Calculated properties

- clean Cu(100), ordered monolayer of the amine C18H39N (R-NH2 → RNH2*, R = octadecyl), 4.51 molecules per nm², 2 per cell: rev-vdW-DF2 (remark: this kind of calculation missed its lab check) monolayer thickness (from the uncoated surface's top atom to the molecules', not counting H) 20.2 Å
- amorphous InGaZnO4 (a-InGaZnO4), O atom (bonded to 3 In and 1 Ga; 3.16 Å from the defect) at interstitial H (charge -1; as a hydroxyl; nearest metals Ga at 2.4 Å, Zn at 2.7 Å, In at 2.7 Å, Ga at 2.9 Å and Ga at 3.0 Å): r2SCAN (remark: such values missed their lab check; a learned potential made the glass; metals trap two of the electrons, and in HSE06 such forms are almost never as stable as charge +1; includes a lasting rearrangement of the glass) quadrupole coupling C_Q of ¹⁷O 1.71 MHz, field-gradient asymmetry η 0.66
- the gas-phase dissociative ionization e⁻ + HfCl4(PH3) → HfCl3(PH3)⁺ + Cl + 2 e⁻: PBE0-D3(BJ)//ωB97X-D3(BJ) (remark: not checked against measurements) thermochemical threshold energy at 0 K 11.14 eV
- Si-H-terminated α-cristobalite SiO2(101) (4.9 groups/nm²), reaction Si-H* + SiMe3(NMe2) → Si-NMe2* + SiHMe3 (SiMe3(NMe2) = (dimethylamino)trimethylsilane), 1.63 nm² cell: HSE06-D3(BJ)//r2SCAN+rVV10 (remark: not checked against measurements) reaction energy (from the separated reactants to the adsorbed products) -0.77 eV, reaction energy (from the separated reactants to the separated products) -0.35 eV, desorption energy of the gaseous product 0.42 eV
- L12 Al3Zr: PBEsol (remark: not checked against measurements) ballistic conductance per area (across the (001) plane) 0.791 ×10¹⁵ S/m², ballistic conductance per area (across the (110) plane) 0.788 ×10¹⁵ S/m², ballistic conductance per area (across the (111) plane) 0.782 ×10¹⁵ S/m², ballistic conductance per area (mean over all planes) 0.791 ×10¹⁵ S/m²
- β-Si3N4, Sb_N, charge +1, spin 1/2, on the N site with 3 Si at a mean 1.74 Å, about Cs symmetry, nucleus: N with 3 Si at 1.68 to 1.73 Å, 3.57 Å from the atom with the most spin: r2SCAN on HSE06 geometries (remark: this charge is never the stable one) quadrupole coupling eQVzz/h of ¹⁴N -2.10 MHz, net spin on the atom (in its Voronoi cell) 0.027 electrons
- the gas-phase protolysis Pt(CH3)3Cp + CH3OH → Pt(CH3O)(CH3)2Cp + CH4: ωB97X-D3(BJ) activation entropy at 298 K and 1 bar (from separated reactants, singlet path) -174.5 J/(mol K), zero-point contribution to the activation enthalpy (from separated reactants, singlet path) -9.9 kJ/mol
- aqueous-phase Si–O bond scission by HF + H3O⁺ in the SiO2 model cluster Si(OSiH3)F2-OSiH3, 3 further explicit waters, etchant at 1 mol/L, its parts already together, associative path: DLPNO-CCSD(T)/CBS//B3LYP-D4 plus ωB97M-V/SMD solvation (remark: this method missed its lab check) Gibbs energy of the product complex relative to the separated reactants (25 °C) 31.0 kJ/mol
- hcp Ru(0001) / 7.2 F atoms per nm² / CsCl-type RuAl(110) junction, listed from the bottom up, matched at 15:8 surface cells, strained by up to 2%, close-packed rows parallel: PBEsol + Landauer transport (remark: the same calculation in r2SCAN missed its lab check on sharp joins of pure metals; an idealized interface; its magnetic state is unsure; a lower structure may exist) specific resistance of one spin channel alone (spin up) 3.76 fΩ m², specific resistance of one spin channel alone (spin down) 3.76 fΩ m²
- hydroxylated monoclinic HfO2(-111) slab carrying 2.3 bridging and 2.3 terminal OH groups per square nanometer, band of the skeletal bend at S bonded to C and two Hf (mixed with the skeletal bend at Hf bonded to six O and S; skeletal bend at CH2 bonded to C and S; one mode per cell) at the reacting site after the step OH* + EtSH → SEt* + H2O, 1.3 nm² cell: r2SCAN+rVV10 (remark: the product may have lower forms) share of the named motion in the band 36 %
- the gas-phase dissociative ionization e⁻ + Al(dmae) → Al + dmae⁺ (rearranged) + 2 e⁻, dmae: 2-dimethylaminoethoxo: CCSD(T)//ωB97X-D3(BJ) (remark: not checked against measurements) thermochemical threshold energy at 0 K 10.14 eV
- CuAl2 (space group I4/mcm), S hopping between interstitial positions, in the slowest direction, within the (001) plane: r2SCAN + harmonic transition-state theory (remark: not checked against measurements; most of the impurity would be trapped at vacancies, so a measured diffusivity would be lower) log10 of the diffusivity in m²/s (100 °C) -34.7, log10 of the diffusivity in m²/s (400 °C) -21.8, log10 of the diffusivity in m²/s (800 °C) -15.8, activation energy of diffusion (Arrhenius slope at 400 °C) 2.14 eV, log10 of the diffusion prefactor D0 in m²/s (400 °C) -5.8
- 2×1-reconstructed Si(100) with NH2 and H sharing each dimer and no alternation of the NH2 side along the row, reaction N-H* + SiH2Cl2 → N-SiH2Cl* + HCl (first ligand exchange), 1.18 nm² cell: ωB97M-V//r2SCAN+rVV10 (remark: not checked against measurements) adsorption energy before reaction (negative if bound) -0.37 eV, reaction energy (from the separated reactants to the separated products) 0.04 eV, reaction energy (from the separated reactants to the separated products, at the best site found) -0.02 eV, reaction energy (from the separated reactants to the adsorbed products, before desorption) -0.18 eV, desorption energy of the gaseous product 0.22 eV
- GeAsSe (space group Pnna), Ru_i, with the pure elements as reservoirs: HSE06 (remark: a lower state may be missing; a hybrid suits this metal reservoir poorly; not checked against measurements) formation energy with Fermi level at valence band top (charge -3) 7.58 eV
- A-type La2O3, Ge_La, charge +1: r2SCAN Bader charge of O (mean over 4 atoms 1.8 Å from the defect's centre) -1.35 e, Bader charge of La (mean over 3 atoms 3.4 Å from the defect's centre) 2.10 e, Bader charge of O (mean over 3 atoms 3.6 Å from the defect's centre) -1.41 e, Bader charge of La (mean over 5 atoms 4.0 Å from the defect's centre) 2.12 e
- gas-phase reaction Ga(Me-amd) → Ga + Me-amd, Me-amd: N,N'-dimethylacetamidinato: ωB97M-V//PBE0-D3(BJ) (remark: not checked against measurements) bond dissociation enthalpy at 298 K 348.4 kJ/mol, Gibbs energy of reaction at 298 K and 1 bar 313 kJ/mol, Gibbs energy of reaction at 500 K and 1 bar 287 kJ/mol, Gibbs energy of reaction at 700 K and 1 bar 261 kJ/mol
- clean W(110), reaction HfCp(NMe2)3 → Hf(C5H5)(NMe2)2* + NMe2* (HfCp(NMe2)3 = (cyclopentadienyl)tris(dimethylamido)hafnium) at a full inhibitor layer of butylphosphonic acid (bound by BuPO3H2 → PC4H10O3* + ½ H2; 5.4 per nm²), less one molecule per cell,, 1.48 nm² cell: r2SCAN+rVV10 (remark: not checked against measurements; a surface atom is drawn up, over an unknown barrier; from a constrained structure, not a true saddle; the inhibitors move aside, over an unknown barrier; the reference layer relaxed to a lower form) transition-state energy (relative to the separated reactants) 9.43 eV, activation barrier (from the adsorbed state) 10.06 eV, shift of the transition-state energy by the inhibitor (inhibited less uninhibited surface, each at its best site) 12.40 eV
- GaN (space group P6_3mc), sulfur replacing nitrogen at the prismatic stacking fault on the (11-20) plane, with a shift of 1/2[1-101], charge +1: HSE06 on r2SCAN geometries (remark: not checked against measurements) segregation energy (on the site nearest the fault plane, negative if bound) -0.316 eV
- CsCl-type IrAl, r2SCAN structure: LAK product ρλ of resistivity and mean free path (constant mean free path) 26.5 ×10⁻¹⁶ Ω m²
- C (space group Fd-3m), knocked-on carbon atom, bonded to 4 C, 184-atom cell at 0 K, kicked along [0.69 1 -0.38], 54° from pointing at a bonded neighbour, on a line that passes 0.8 Å from the C atom 4.3 Å ahead: r2SCAN molecular dynamics (remark: not checked against measurements; run without spin, though a magnetic state lies lower) energy stored in the relaxed damage (after a recoil of 46.9 eV) 19.00 eV
- Sn guest atoms at the symmetric (10-12)[1-210] tilt boundary of hcp Ru, substituting for Ru, 5.84 solute atoms per nm²: PBEsol + Landauer transport (remark: the same calculation in r2SCAN missed its lab check on pure metals' clean boundaries; may not be converged) specific resistance added to the clean boundary's 0.288 fΩ m², specific resistance 0.832 fΩ m², mean electron reflection probability 59.0 %, Landauer conductance per area 0.7095 ×10¹⁵ S/m²
- gas-phase reaction Rh(acac)3 → Rh(acac)2(CH3) + CH3C(O)CHCO, acac: acetylacetonate: rev-vdW-DF2//PBE0-D3(BJ) (remark: not checked against measurements) reaction enthalpy at 298 K 194.0 kJ/mol
- neutral Ga atom interacting with a neutral Ba atom in vacuum, lowest electronic state found, relative to the separate atoms: scalar-relativistic PBE0 (remark: not checked against measurements) interaction energy (0.7 Å apart) 809.8 eV, interaction energy (0.8 Å apart) 488.0 eV, interaction energy (0.9 Å apart) 299.0 eV, interaction energy (1 Å apart) 190.2 eV, interaction energy (1.1 Å apart) 125.7 eV, interaction energy (1.2 Å apart) 85.23 eV
- a-Ga-Zn-O (cation ratio Ga:Zn = 5:1), O atom (neighbours Ga at 1.81 Å (which has 4 O), Ga at 1.84 Å (4 O), Ga at 2.12 Å (5 O); H at 2.09 Å; 2.09 Å from the defect) at interstitial H (charge 0; as H on metal; nearest metals Ga at 2.0 Å, Ga at 2.1 Å, Ga at 2.3 Å, Ga at 2.5 Å and Ga at 3.0 Å): HSE06 on r2SCAN geometries (remark: a learned potential made the glass; this form is never the stable one in HSE06) isotropic ¹⁷O hyperfine coupling -46.0 MHz, principal ¹⁷O hyperfine value (smallest in size) -21.0 MHz, principal ¹⁷O hyperfine value (middle in size) -21.0 MHz, principal ¹⁷O hyperfine value (largest in size) -95.0 MHz